Formula; Space group; System; Functional; Remark; Spin polarization ratio near the Fermi energy [%]
RhCu (112̄0); P6̄m2, hexagonal; 8.0 Å thick; GGA-PBE; doubtful; -5.27
Heusler TiCo₂Sn; -; -; r²SCAN; doubtful: the average over energy may be far from the value at the Fermi level itself, and can even change the other way; 89.48